Calculated properties

We ran PBEsol on HSE06 geometries on the Taᵢ defect in 4H-silicon carbide (4H polytype, charge +2, spin 1/2, about Cs symmetry, nucleus: Ta with 6 C at 2.03 to 2.50 Å and 5 Si at 2.26 to 2.51 Å, part of the defect and with the most spin) and found that its net spin on the atom (in its Voronoi cell) is 0.317 electrons. When the (N_O–Sr_Hf) defect complex in hafnia (HfO₂) (Pca2₁) (charge 0, spin 1/2, on the O site with 3 Hf at a mean 2.10 Å, about C1 symmetry, nucleus: Hf with 7 O at 1.99 to 2.66 Å and 1 N at 2.17 Å, 2.17 Å from the atom with the most spin) is calculated with PBEsol on HSE06 geometries (remark: the electron may be partly the host's own), the net spin on the atom (in its Voronoi cell) is -0.001 electrons. When Au on Si's site next to Sn on Si's site in diamond cubic Si (Fd-3m) (charge 0, spin 1/2, about Cs symmetry, nucleus: Si with 4 Si at 2.32 to 2.36 Å, 4.7 Å from the atom with the most spin, mean of 2 alike) is calculated with DD-PBE0 on HSE06 geometries, the net spin on the atom (in its Voronoi cell) is 0.018 electrons.